Calculated properties

Sm2O3 (P-3m1) / DFT (r2SCAN) / mean Bader basin volume (Sm) 15.5 Å³ / mean Bader basin volume (O) 14.1 Å³
Sr2Au5Zn5 (Pmmm) / DFT (r2SCAN) / mean Bader basin volume (Sr) 18.8 Å³ / mean Bader basin volume (Au) 23.5 Å³ / mean Bader basin volume (Zn) 16.3 Å³
Sc12RuAl3 (P4/mmm) / DFT (r2SCAN) / mean Bader basin volume (Sc) 16.0 Å³ / mean Bader basin volume (Ru) 36.2 Å³ / mean Bader basin volume (Al) 36.9 Å³
Ti3CoZn2 (P4/mmm) / DFT (r2SCAN) / mean Bader basin volume (Ti) 11.4 Å³ / mean Bader basin volume (Co) 17.3 Å³ / mean Bader basin volume (Zn) 18.6 Å³
GeNb4Te4 (Pbam) / r2SCAN+rVV10 / mean Bader basin volume (Ge) 15.8 Å³ / mean Bader basin volume (Nb) 15.6 Å³ / mean Bader basin volume (Te) 40.2 Å³
Ti3Mn2Al3 (Immm) / DFT (r2SCAN) / mean Bader basin volume (Ti) 12.4 Å³ / mean Bader basin volume (Mn) 16.4 Å³ / mean Bader basin volume (Al) 17.5 Å³
LaHfZn2 (P4/mmm) / DFT (r2SCAN) / mean Bader basin volume (La) 24.6 Å³ / mean Bader basin volume (Hf) 17.4 Å³ / mean Bader basin volume (Zn) 21.9 Å³
VB4O7 (Cmcm) / r2SCAN+U / mean Bader basin volume (V) 10.4 Å³ / mean Bader basin volume (B) 1.2 Å³ / mean Bader basin volume (O) 11.1 Å³
Y3Rh4Sn (R-3m) / DFT (r2SCAN) / mean Bader basin volume (Y) 14.0 Å³ / mean Bader basin volume (Rh) 22.7 Å³ / mean Bader basin volume (Sn) 19.5 Å³
Zr4IrZn3 (Pmmm) / DFT (r2SCAN) / mean Bader basin volume (Zr) 15.5 Å³ / mean Bader basin volume (Ir) 26.0 Å³ / mean Bader basin volume (Zn) 19.2 Å³
YCoGa2 (Pnma) / DFT (r2SCAN) / mean Bader basin volume (Y) 15.5 Å³ / mean Bader basin volume (Co) 16.1 Å³ / mean Bader basin volume (Ga) 18.4 Å³
alpha-BiB3O6 (C2) / DFT (r2SCAN) / mean Bader basin volume (Bi) 20.4 Å³ / mean Bader basin volume (B) 1.4 Å³ / mean Bader basin volume (O) 14.8 Å³